crystal & space group & theory & electron mass within layers [m_e] & electron density of states mass [m_e] & effective density of conduction states at 300 K [per cm³] & distance to the next conduction band of its spin [eV] & distance to the conduction bottom of the other spin [eV] & hole mass [m_e] \\
\hline
V3OF11 & P21 & r²SCAN+U+rVV10 & 18 & 9.7 & 7.6e+20 & 0.00 & 0.09 & 8.6 \\